First-principles data

Task: estimate the DD-PBE0 result for molecular N2 at an interstitial site in a-InGaZnO4 with a reduced density of 4.75 g/cm³ (at a site beside a void where it rests at charge 0 as an N2 molecule, with N bonded to Zn at 2.35 Å, and N bonded to no metal, Fermi level at the conduction band minimum, against N2 gas) (remark: a learned potential made the glass; not checked against measurements; without dispersion; one site in one model).
Answer: formation energy (charge 0) -0.10 eV

Q: What does RPBE//rev-vdW-DF2 give for CH3N(C)CH2CNCH2 adsorbed on Co(0001) (remark: the same calculation in rev-vdW-DF2 missed its lab check)?
A: The formation energy (against CH4(g), NH3(g) and H2(g)) is 8.69 eV.

Q: What does HISS give for interstitial O in amorphous In-Ga-Zn oxide (In:Ga:Zn = 2:1:2) (at a site where it rests at charge 0 as a peroxide ion, with O bonded to Zn at 1.99 Å, Zn at 2.05 Å, and O bonded to Ga at 2.10 Å, In at 2.24 Å, Zn at 2.25 Å, Fermi level at the conduction band minimum, against ½O2) (remark: a learned potential made the glass; not checked against measurements, and a related check on crystals missed; one site in one model)?
A: The formation energy (charge 0) is 0.78 eV and the formation energy (charge -2) is -1.31 eV.

Q: What does rev-vdW-DF2 give for Al(N(CH3)2) adsorbed on Mo(110) (remark: this method missed its lab check)?
A: The formation energy (against Al(s), CH4(g), NH3(g) and H2(g)) is 0.15 eV.

Q: What does rev-vdW-DF2 give for Al/Ir-terminated IrAl(110) with adsorbed CH (remark: this method missed its lab check)?
A: The formation energy (against CH4(g) and H2(g)) is 1.46 eV.

Task: estimate the rev-vdW-DF2 result for atomic hydrogen adsorbed on ruthenium (10-15) (remark: this method missed its lab check).
Answer: formation energy (against H2(g)) -0.64 eV

Task: estimate the r2SCAN+rVV10//rev-vdW-DF2 result for atomic N adsorbed on Si-terminated CoSi2(111) precovered with 16.1 Si per nm² (1.12 nm² cell) (remark: the same calculation in rev-vdW-DF2 missed its lab check on clean surfaces; the surface itself rearranges).
Answer: formation energy (against NH3(g) and H2(g)) 1.18 eV and change in adsorption energy from the clean surface (positive if weaker) -0.09 eV

Task: estimate the optB88-vdW//rev-vdW-DF2 result for Al/Rh-terminated RhAl(110) with adsorbed CHCHCHC (remark: the same calculation in rev-vdW-DF2 missed its lab check).
Answer: formation energy (against CH4(g) and H2(g)) 5.32 eV

Q: What does rev-vdW-DF2 give for adsorbed CH2CH on ε-TaN(10-11) (N termination) (remark: this method missed its lab check)?
A: The formation energy (against CH4(g) and H2(g)) is 0.81 eV.

Q: What does RPBE//rev-vdW-DF2 give for cyclo-CCH2CH2CCHCH2CH2CH adsorbed on Ir(211) (remark: the same calculation in rev-vdW-DF2 missed its lab check)?
A: The formation energy (against CH4(g) and H2(g)) is 8.54 eV.

Q: What does r2SCAN+rVV10//rev-vdW-DF2 give for Al(CH3CH(CH2)CH3) adsorbed on Al-terminated RuAl(100) (remark: the same calculation in rev-vdW-DF2 missed its lab check)?
A: The formation energy (against Al(s), CH4(g) and H2(g)) is 3.35 eV.

Task: estimate the HISS result for vacant O site near the boundary between non-crystalline Al2O3 and non-crystalline InGaZn4O7 (1.0 Å into the amorphous InGaZn4O7 from interface 1, at a site bonded to 1 Al + 2 Ga + 1 Zn, Fermi level at the VBM of amorphous InGaZn4O7, against O2 molecules) (remark: one site in one model; not converged with the cell's size; a lower structure may be missing; not checked against measurements).
Answer: formation energy (charge +2) -1.64 eV